First-principles data

Compound	System	Theory	Closest Pt-Ru separation at the solute atom [angstrom]	q_Bader of the Pt solute [e]	Voronoi polyhedral volume of the Pt solute atom [Å3]
Pt impurity at the (11-22) symmetric tilt boundary with [1-100] tilt axis in hexagonal close-packed Ru	site of lowest segregation energy, one solute atom per 0.95 nm²	r2SCAN	2.66	-0.58	14.6